Computed values

We ran revTPSS on NbTi3O8 in C2/m and found that its maximum site-projected spin moment is 0.214 μB.